First-principles data

NbRuCu4 [F-43m]
functional: HSE06
lowest ω_opt(Γ) (< 0 if imaginary): 102.5 cm⁻¹

V6O [P-31m]
functional: PBEsol
lowest ω_opt(Γ) (< 0 if imaginary): -114.8 cm⁻¹

ScBiTe [P4/nmm]
functional: HSE06
lowest ω_opt(Γ) (< 0 if imaginary): 39.08 cm⁻¹

Ti3Ir2PdGaAl2 [Amm2]
functional: PET-MAD-S 1.6 (machine-learned potential)
lowest ω_opt(Γ) (< 0 if imaginary): 89.96 cm⁻¹